{"formula": "a polycrystalline CsCl-type RuAl interconnect line with a 2 nm nonconducting liner", "case": "trench twice as deep as wide, 295 K, diffuse walls, grains as long as the conductor is wide", "xc": "LAK + a Boltzmann-Landauer line model", "remark": "not checked against measurements; some of the line model's inputs missed their lab checks; the grain boundaries' resistance may not be converged; a grain boundary is taken without spin, though a magnetic state lies lower; another form of a grain boundary would change it", "R/L at 10 nm trench width [Ω/μm]": 3800, "R/L at 15 nm trench width [Ω/μm]": 845, "R/L at 20 nm trench width [Ω/μm]": 335, "R/L at 50 nm trench width [Ω/μm]": 27.2}
{"formula": "polycrystalline Cu (fcc) line with a 1 nm nonconducting liner", "case": "trench twice as deep as wide, 295 K, diffuse walls, no grain boundaries", "xc": "LAK + a Boltzmann-Landauer line model", "remark": "not checked against measurements; some of the line model's inputs missed their lab checks", "R/L at 12 nm trench width [Ω/μm]": 285}
{"formula": "polycrystalline Ir (fcc) line with a 1 nm nonconducting liner", "case": "trench twice as deep as wide, 295 K, diffuse walls, grain length three times the conductor's width", "xc": "r²SCAN + a Boltzmann-Landauer line model", "remark": "not checked against measurements; some of the line model's inputs missed their lab checks; the functionals differ widely on the bulk resistivity", "R/L at 12 nm trench width [Ω/μm]": 400}
{"formula": "polycrystalline bcc W interconnect line with no liner", "case": "trench twice as deep as wide, 295 K, diffuse walls, grains as long as the conductor is wide", "xc": "PBEsol + SOC + a Boltzmann-Landauer line model", "remark": "not checked against measurements; some of the line model's inputs missed their lab checks", "R/L at 8 nm trench width [Ω/μm]": 2700, "R/L at 10 nm trench width [Ω/μm]": 1440, "R/L at 15 nm trench width [Ω/μm]": 463, "R/L at 20 nm trench width [Ω/μm]": 211, "R/L at 50 nm trench width [Ω/μm]": 19.5}
{"formula": "a polycrystalline L12 Al3Sc interconnect line with a 2 nm nonconducting liner", "case": "trench twice as deep as wide, 295 K, diffuse walls, grains as long as the conductor is wide", "xc": "r²SCAN + a Boltzmann-Landauer line model", "remark": "not checked against measurements; some of the line model's inputs missed their lab checks; the grain boundaries' resistance may depend on the cell", "R/L at 10 nm trench width [Ω/μm]": 4710, "R/L at 15 nm trench width [Ω/μm]": 1010, "R/L at 20 nm trench width [Ω/μm]": 383, "R/L at 50 nm trench width [Ω/μm]": 26.7}
{"formula": "a polycrystalline C11b WSi2 interconnect line with no liner", "case": "trench twice as deep as wide, 295 K, diffuse walls, grains as long as the conductor is wide", "xc": "PBEsol + a Boltzmann-Landauer line model", "remark": "not checked against measurements; some of the line model's inputs missed their lab checks; the grain boundaries' resistance may depend on the cell; the grain boundaries' resistance may not be converged; another form of a grain boundary would change it", "R/L at 8 nm trench width [Ω/μm]": 21000, "R/L at 10 nm trench width [Ω/μm]": 10800, "R/L at 15 nm trench width [Ω/μm]": 3300, "R/L at 20 nm trench width [Ω/μm]": 1430, "R/L at 50 nm trench width [Ω/μm]": 104}
{"formula": "polycrystalline Au (fcc) line with a 1 nm nonconducting liner", "case": "trench twice as deep as wide, 295 K, diffuse walls, grain length a third of the conductor's width", "xc": "PBEsol + SOC + a Boltzmann-Landauer line model", "remark": "not checked against measurements; some of the line model's inputs missed their lab checks; the grain boundaries' resistance may not be converged; the grain boundaries' resistance may depend on the cell", "R/L at 12 nm trench width [Ω/μm]": 746}
{"formula": "polycrystalline θ-CuAl2 interconnect line with no liner", "case": "trench twice as deep as wide, 295 K, diffuse walls, grains as long as the conductor is wide", "xc": "r²SCAN + a Boltzmann-Landauer line model", "remark": "not checked against measurements; some of the line model's inputs missed their lab checks; the grain boundaries' resistance may not be converged", "R/L at 8 nm trench width [Ω/μm]": 1880, "R/L at 10 nm trench width [Ω/μm]": 1020, "R/L at 15 nm trench width [Ω/μm]": 340, "R/L at 20 nm trench width [Ω/μm]": 160, "R/L at 50 nm trench width [Ω/μm]": 16.6}